DFT results

At the r2SCAN+rVV10 with HSE06 band edges level, O on Se's site in cinnabar-type HgSe [P3221] (remark: further charges may be stable) shows an ε(+2/0) − E_v of 0.10 eV and an E_c − ε(+2/0) of 1.32 eV.